Computed values

r²SCAN run on In-Ga-Zn oxide (amorphous, 2:1:3 metal atomic ratio), O atom (bonded to 2 In and 1 Zn; to 2 In and 2 Zn without the defect; 1.66 Å from the defect) at an O vacancy (charge +2; the missing O was bonded to 3 In and 1 Zn; nearest metals In at 2.2 Å, Zn at 2.4 Å, In at 2.4 Å, In at 2.5 Å and Zn at 2.8 Å) (remark: not checked against measurements; a learned potential made the glass; without the cell's charged background, about 0.2 eV higher per unit of positive charge; with the core hole its sign may differ) finished: O 1s binding energy shift in the initial-state approximation, relative to the O mean in the pristine film = 0.26 eV, O 1s BE shift (initial state only, same atom, defective minus pristine) = 0.25 eV